DFT results

According to r2SCAN on HSE06 geometries, the Cu–Mg complex (Cu_{i}–Mg_{Hf}) in monoclinic hafnia [P2_1/c] (q = +2, S = 1/2, approximately C1 symmetry) has a spin population summed over all Cu atoms of 0.00 electrons, a spin population summed over all Hf atoms of -0.04 electrons, a spin population summed over all Mg atoms of 0.00 electrons and a spin population summed over all O atoms of 1.03 electrons.